Calculated properties

Ti2Ni5Pt (Pbam) / r²SCAN / unscreened Drude plasma frequency ħω_p: 2.36 eV / lowest plasmon energy ħω_pl: 12.01 eV / absorptance averaged over the solar spectrum in the opaque limit: 36 % / luminous transmittance T_lum for a 10 nm thin film: 8 % / hyperbolic bandwidth: 0.00 eV / mean ε2 over 800–2500 nm (interband only, no Drude term): 29
Hf3RuZn2 (P4/mmm) / r²SCAN / unscreened Drude plasma frequency ħω_p: 2.29 eV / lowest of the three principal unscreened plasma energies: 2.14 eV / lowest plasmon energy ħω_pl: 15.11 eV / absorptance averaged over the solar spectrum in the opaque limit: 45 % / luminous transmittance T_lum for a 10 nm thin film: 18 % / hyperbolic bandwidth: 0.00 eV
Ba5La3Te8 (R-3m) / r2SCAN+rVV10 / unscreened Drude plasma frequency ħω_p: 3.13 eV / lowest plasmon energy ħω_pl: 11.00 eV / absorptance averaged over the solar spectrum in the opaque limit: 72 % / luminous transmittance T_lum for a 10 nm thin film: 90 % / hyperbolic bandwidth: 0.00 eV / mean ε2 over 800–2500 nm (interband only, no Drude term): 1.5
Ba2AgZn5 (Cmcm) / r²SCAN / unscreened Drude plasma frequency ħω_p: 2.90 eV / lowest of the three principal unscreened plasma energies: 2.40 eV / lowest plasmon energy ħω_pl: 9.64 eV / negative of the ratio of the real to the imaginary part of the permittivity at 633 nm: 0.78 / absorptance averaged over the solar spectrum in the opaque limit: 32 % / luminous transmittance T_lum for a 10 nm thin film: 32 %
ZrRuB4 (Pbam) / r²SCAN / unscreened Drude plasma frequency ħω_p: 3.72 eV / lowest of the three principal unscreened plasma energies: 3.31 eV / lowest plasmon energy ħω_pl: 22.89 eV / absorptance averaged over the solar spectrum in the opaque limit: 44 % / luminous transmittance T_lum for a 10 nm thin film: 22 % / hyperbolic bandwidth: 0.00 eV
SrMgPdGa2 (Imm2) / r²SCAN / unscreened Drude plasma frequency ħω_p: 5.05 eV / lowest of the three principal unscreened plasma energies: 4.55 eV / lowest plasmon energy ħω_pl: 11.91 eV / negative of the ratio of the real to the imaginary part of the permittivity at 633 nm: 0.38 / absorptance averaged over the solar spectrum in the opaque limit: 35 % / luminous transmittance T_lum for a 10 nm thin film: 25 %
LaYPd2As2 (P-3m1) / r²SCAN / unscreened Drude plasma frequency ħω_p: 1.62 eV / lowest of the three principal unscreened plasma energies: 1.31 eV / lowest plasmon energy ħω_pl: 13.75 eV / absorptance averaged over the solar spectrum in the opaque limit: 54 % / luminous transmittance T_lum for a 10 nm thin film: 25 % / hyperbolic bandwidth: 0.00 eV
ordered Rh2As0.5P0.5 (P4/mmm) / r²SCAN / unscreened Drude plasma frequency ħω_p: 6.47 eV / lowest of the three principal unscreened plasma energies: 6.37 eV / lowest plasmon energy ħω_pl: 21.64 eV / absorptance averaged over the solar spectrum in the opaque limit: 41 % / luminous transmittance T_lum for a 10 nm thin film: 27 % / hyperbolic bandwidth: 0.00 eV
Ca5Au2Ge (I4/mcm) / r²SCAN / unscreened Drude plasma frequency ħω_p: 1.94 eV / lowest plasmon energy ħω_pl: 10.70 eV / negative of the ratio of the real to the imaginary part of the permittivity at 633 nm: 0.18 / absorptance averaged over the solar spectrum in the opaque limit: 45 % / luminous transmittance T_lum for a 10 nm thin film: 35 % / hyperbolic bandwidth: 0.00 eV
NbMnRuZn (F-43m) / r²SCAN / unscreened Drude plasma frequency ħω_p: 2.66 eV / lowest plasmon energy ħω_pl: 15.39 eV / absorptance averaged over the solar spectrum in the opaque limit: 42 % / luminous transmittance T_lum for a 10 nm thin film: 14 % / mean ε2 over 800–2500 nm (interband only, no Drude term): 37
TaPdPt (Ama2) / r²SCAN / unscreened Drude plasma frequency ħω_p: 4.18 eV / lowest of the three principal unscreened plasma energies: 4.10 eV / lowest plasmon energy ħω_pl: 11.85 eV / absorptance averaged over the solar spectrum in the opaque limit: 52 % / luminous transmittance T_lum for a 10 nm thin film: 21 % / hyperbolic bandwidth: 0.00 eV
ordered PtGe0.5Si0.5 (P21/m) / r²SCAN / unscreened Drude plasma frequency ħω_p: 4.63 eV / lowest of the three principal unscreened plasma energies: 4.25 eV / lowest plasmon energy ħω_pl: 19.64 eV / absorptance averaged over the solar spectrum in the opaque limit: 49 % / luminous transmittance T_lum for a 10 nm thin film: 26 % / hyperbolic bandwidth: 0.00 eV